Simulation summary

ScFe2Al4 in I4/mmm, neutral Sc vacancy, 28-atom cell
functional: HSE
DOS within ~0.4 eV of EF: 0.328 states/eV per atom
electron spin polarization in an energy window around EF: -23.49 %
total magnetic moment per cell: 18.38 μB
largest atomic spin magnetic moment: 2.776 μB

antiperovskite Sc3InN, Zn_In center, sublattice concentration 1/7
functional: HISS
DOS within ~0.4 eV of EF: 0.374 states/eV per atom

NbNi35 in P-6m2
functional: r²SCAN
DOS within ~0.4 eV of EF: 1.371 states/eV per atom
electron spin polarization in an energy window around EF: -74.27 %
largest atomic spin magnetic moment: 0.715 μB

orthorhombic In3BiTe4 in Pmmn, no. 59, Zn_In center (site 2 of 2), sublattice concentration 1/12
functional: HISS
DOS within ~0.4 eV of EF: 0.358 states/eV per atom

trigonal AgAl in P3m1, no. 156, Au_Ag center (site 3 of 3), 8.33% Au doping
functional: rev-vdW-DF2
DOS within ~0.4 eV of EF: 0.288 states/eV per atom

Sr2Pd4GeAs3 in P-4m2, neutral Pd vacancy (site 1 of 3), 30-atom cell
functional: GGA-PBEsol
remark: doubtful: it relaxed to a cell whose proportions differ from the given one's by over 8%
DOS within ~0.4 eV of EF: 0.526 states/eV per atom

monoclinic Ca3Ag7Zn2 in C2/m, no. 12
functional: GGA-PBEsol
DOS within ~0.4 eV of EF: 0.479 states/eV per atom

6R-TaSe2 in R3m, no. 160, Ru_Ta center (site 1 of 2), sublattice concentration 1/8
functional: DFT-LDA
remark: doubtful: the cells may differ in a second way, such as a distortion that only some of them made, so their differences needn't come from the stated change
DOS within ~0.4 eV of EF: 0.440 states/eV per atom

cubic Sr2TiTaO6 in Fm-3m, no. 225, Sc_Sr center, sublattice concentration 1/8
functional: v2-sregTM
remark: doubtful: the cell's symmetry or starting geometry may have kept it from a lower structure
DOS within ~0.4 eV of EF: 0.366 states/eV per atom

hexagonal ordered CaMg0.5Zn1.5 in P63/mmc, no. 194
functional: HSE
DOS within ~0.4 eV of EF: 0.435 states/eV per atom

Y4GaN3 in P63/mmc
functional: DFT-LDA
DOS within ~0.4 eV of EF: 0.310 states/eV per atom

orthorhombic CaIn2SnBi2 in Pmc21, no. 26
functional: DFT-LDA
DOS within ~0.4 eV of EF: 0.443 states/eV per atom

tetragonal Fe3Co4Pt2Ni in P4mm, no. 99, neutral V_Co center (site 4 of 4), simulation box of 40 atoms
functional: r²SCAN
DOS within ~0.4 eV of EF: 0.535 states/eV per atom
electron spin polarization in an energy window around EF: -52.86 %
total magnetic moment per cell: 70.17 μB
largest atomic spin magnetic moment: 3.125 μB

MnFe2Si in Fm-3m, Ru substituting for Fe, 1 in 16
functional: WC
DOS within ~0.4 eV of EF: 0.782 states/eV per atom
electron spin polarization in an energy window around EF: 83.12 %
total magnetic moment per cell: 24.02 μB
largest atomic spin magnetic moment: 2.351 μB

trigonal HfTiAsP in P-3m1, no. 164, Pb_As center, sublattice concentration 1/8
functional: HISS
DOS within ~0.4 eV of EF: 0.262 states/eV per atom

hexagonal Ti2RhPtGa2 in P-6m2, no. 187, Nb_Ti center, 25% Nb doping
functional: r²SCAN
DOS within ~0.4 eV of EF: 0.542 states/eV per atom

theta-Al2Cu in I4/mcm, Li substituting for Al, 6.25% Li
functional: r²SCAN
DOS within ~0.4 eV of EF: 0.321 states/eV per atom

C15 ZrMo2 in Fd-3m
functional: rev-vdW-DF2
DOS within ~0.4 eV of EF: 0.652 states/eV per atom

monoclinic NbW5CN5 in Pm, no. 6
functional: r²SCAN
DOS within ~0.4 eV of EF: 0.409 states/eV per atom

hexagonal V4AuCuC2 in P-6m2, no. 187, neutral v_V center (site 1 of 2), simulation box of 32 atoms
functional: HSE
DOS within ~0.4 eV of EF: 0.511 states/eV per atom

Co3NiPt4 in P1
functional: GGA-PBEsol
DOS within ~0.4 eV of EF: 1.175 states/eV per atom
electron spin polarization in an energy window around EF: -50.09 %
largest atomic spin magnetic moment: 1.901 μB
enthalpy of mixing ΔH_mix from the C2/m end members NiPt and CoPt: -0.975 meV per atom

Heusler MnCo2Si in Fm-3m, Au substituting for Co, 1 in 16
functional: GGA-PBEsol
DOS within ~0.4 eV of EF: 0.456 states/eV per atom
electron spin polarization in an energy window around EF: 15.92 %
total magnetic moment per cell: 41.61 μB
largest atomic spin magnetic moment: 3.054 μB

Y3FeAl3Sn2 in P-62m, neutral Y-on-Al antisite, 27-atom cell
functional: HSE
DOS within ~0.4 eV of EF: 0.278 states/eV per atom

C11b Ti2Pd, W_Pd center, 11.1% W doping
functional: r2SCAN+SOC
DOS within ~0.4 eV of EF: 0.751 states/eV per atom